DFT results

With HSE06 hybrid DFT, we obtain for molybdenum incorporated on the aluminum sublattice (MoAl) (6-fold site) in θ-Al₂O₃ in C2/m (1 in 12) (remark: doubtful: differences from other cells or methods may come from unequal k-meshes, smearings or other settings) a highest spin magnetic moment among all atomic sites of 1.931 Bohr magnetons.
Calculations on a neutral boron vacancy (VB) in B₂HgO₆Sn in R-3 (40-atom cell) with DFT (PBEsol) yield a net spin magnetic moment per cell of 3 Bohr magnetons and a highest spin magnetic moment among all atomic sites of 0.768 Bohr magnetons.
With rVV10, we obtain for HfS₃Te₃Zr₂ in P1 an average DOS within approximately ±0.4 eV of the Fermi level of 0.225 states/eV per atom.
Calculations on Hf₂N₆ScZr₃(010) in C2/m (14.4 Å film) with HSE06 hybrid DFT yield a calculated band gap of 0.00 eV.